Calculated properties

| formula | system | theory | minimum bond distance r$_{min}$(W–W) [Å] | maximum bond distance r$_{max}$(W–W) [Å] | tungsten–carbon bond distance to the adsorbate [Å] |
|---|---|---|---|---|---|
| pristine W(110) | surface W atom (bonded to 10 W, and to C of the adsorbate; level with the adsorbate-free surface's top heavy atom; one of 3 alike) beside intact adsorbed CO, coverage 0.88 per nm² | r2SCAN+rVV10 | 2.67 | 3.18 | 2.70 |